First-principles data

Formula  Space group  Case  Theory  Remark  Result
UFe4Al8  No. 12  neutral point defect H_i, periodic cell with 26 atoms  PBEsol  -  density of states within about 0.4 eV of the Fermi energy 0.924 states/eV per atom; spin polarization ratio near the Fermi energy 22.11 %; total magnetic moment per cell 12.45 Bohr magnetons
Ti2NbVSi4  Pmmm  Pb substituting for Ti (next to 4 Nb and 8 Si), 25% Pb  LAK  -  density of states within about 0.4 eV of the Fermi energy 0.494 states/eV per atom
Nb2Mo6CN7  No. 156  point defect P_N (site 6 of 7), 14.3% P doping  mBEEF  -  density of states within about 0.4 eV of the Fermi energy 0.349 states/eV per atom
BaCaMgZn  No. 216  neutral point defect V_Zn, periodic cell with 32 atoms  r2SCAN  -  density of states within about 0.4 eV of the Fermi energy 0.828 states/eV per atom
Mg3La4Co2  No. 10  neutral point defect V_Mg (10-fold site), periodic cell with 36 atoms  r2SCAN  -  density of states within about 0.4 eV of the Fermi energy 0.884 states/eV per atom
Ca2Zn3GaGe4  C222  Si substituting for Ge (site 1 of 3), 1 in 12  optB88-vdW  -  density of states within about 0.4 eV of the Fermi energy 0.264 states/eV per atom
ZrPdNiSn  No. 216  point defect Nb_Zr, 1/8 substitution  r2SCAN  -  density of states within about 0.4 eV of the Fermi energy 0.464 states/eV per atom
PdAuAgIn  No. 119  point defect Pt_Pd, 1/8 substitution  HSE06  -  density of states within about 0.4 eV of the Fermi energy 0.295 states/eV per atom
Ti3NbPt12  No. 123  neutral point defect He_i, periodic cell with 32 atoms  PBEsol  -  density of states within about 0.4 eV of the Fermi energy 0.879 states/eV per atom
Ba4SbS2  No. 11  neutral point defect Sb_S, periodic cell with 28 atoms  HSE06  -  density of states within about 0.4 eV of the Fermi energy 0.452 states/eV per atom
IrSn2  Fm-3m  Na substituting for Ir, 1 in 8  r2SCAN  -  density of states within about 0.4 eV of the Fermi energy 0.345 states/eV per atom
Ni4GeSi3  No. 36  point defect Al_Si (next to 6 Ni and 2 Si), 8.33% Al doping  r2SCAN  -  density of states within about 0.4 eV of the Fermi energy 0.263 states/eV per atom
BaSrCa2Cu  No. 10  point defect K_Ba, 1/6 substitution  HSE06  -  density of states within about 0.4 eV of the Fermi energy 0.836 states/eV per atom
Pt7Cu  No. 225  point defect Re_Cu, 1/4 substitution  HSE06  doubtful  density of states within about 0.4 eV of the Fermi energy 0.863 states/eV per atom
ScPtNiSn  No. 216  neutral point defect V_Sn, periodic cell with 32 atoms  PBEsol  -  density of states within about 0.4 eV of the Fermi energy 0.588 states/eV per atom
Y3Co7Ni2  No. 12  neutral point defect Y_Ni, periodic cell with 36 atoms  PBEsol  doubtful: it relaxed to a cell whose proportions differ from the given one's by over 8%  density of states within about 0.4 eV of the Fermi energy 1.216 states/eV per atom; spin polarization ratio near the Fermi energy -40.57 %; total magnetic moment per cell 19.11 Bohr magnetons; maximum site-projected spin moment 1.083 Bohr magnetons
TiSbTe  No. 12  neutral point defect Ti_Te, periodic cell with 30 atoms  r2SCAN  doubtful: the average over energy may be far from the value at the Fermi level itself, and can even change the other way  density of states within about 0.4 eV of the Fermi energy 0.429 states/eV per atom
CaRhO3  No. 63  -  vdW-DF-C09  -  density of states within about 0.4 eV of the Fermi energy 0.622 states/eV per atom; maximum site-projected spin moment 0.020 Bohr magnetons
Sr2CaCr3Ni3P6  F222  -  PBEsol  -  density of states within about 0.4 eV of the Fermi energy 0.647 states/eV per atom; energy of mixing ΔE_mix (reference states: SrCrNiP2 and CaCrNiP2, both in space group I-4m2) 9.259 meV/atom
Pt3SeTe5  No. 157  -  PBEsol  -  density of states within about 0.4 eV of the Fermi energy 0.385 states/eV per atom
HfTi2AlN  No. 63  -  optB86b-vdW  -  density of states within about 0.4 eV of the Fermi energy 0.584 states/eV per atom
Ta3Nb2TiC6  P-1  B substituting for C (next to 2 Nb, 3 Ta and 1 Ti), 1 in 12  SG4  -  density of states within about 0.4 eV of the Fermi energy 0.338 states/eV per atom
AuSn3Sb2  I4/mmm  Ge substituting for Sn (next to 4 Au and 2 Sb), 1 in 15  optB88-vdW  -  density of states within about 0.4 eV of the Fermi energy 0.466 states/eV per atom
MgIrCuAl  No. 216  neutral point defect Ir_Cu, periodic cell with 32 atoms  HSE06  -  density of states within about 0.4 eV of the Fermi energy 0.303 states/eV per atom
V8GaC4  P-1  -  HSE06  -  density of states within about 0.4 eV of the Fermi energy 0.445 states/eV per atom
Pt5S5Se4Te  No. 156  neutral point defect V_S (site 5 of 5), periodic cell with 45 atoms  rev-vdW-DF2  -  density of states within about 0.4 eV of the Fermi energy 0.276 states/eV per atom
CaPd6As4  No. 187  -  r2SCAN  -  density of states within about 0.4 eV of the Fermi energy 0.504 states/eV per atom
Ca5PdGa2  Fmmm  -  PBEsol  -  density of states within about 0.4 eV of the Fermi energy 0.774 states/eV per atom
TiPdGe  No. 189  -  MS2  doubtful: the average over energy may be far from the value at the Fermi level itself, and can even change the other way  density of states within about 0.4 eV of the Fermi energy 0.595 states/eV per atom
Ni4Ag5  No. 139  -  HSE06  -  density of states within about 0.4 eV of the Fermi energy 0.295 states/eV per atom; spin polarization ratio near the Fermi energy -25.72 %; maximum site-projected spin moment 0.809 Bohr magnetons
Mo2V2STe7  No. 156  point defect Cr_V (6-fold site), 1/6 substitution  rVV10  -  density of states within about 0.4 eV of the Fermi energy 0.475 states/eV per atom; spin polarization ratio near the Fermi energy -9.87 %; total magnetic moment per cell 4.972 Bohr magnetons; maximum site-projected spin moment 2.068 Bohr magnetons
TiFe2Al  No. 225  neutral point defect Al_Fe, periodic cell with 32 atoms  mTASK  doubtful  density of states within about 0.4 eV of the Fermi energy 0.729 states/eV per atom; spin polarization ratio near the Fermi energy -42.23 %; total magnetic moment per cell 25.29 Bohr magnetons; maximum site-projected spin moment 2.389 Bohr magnetons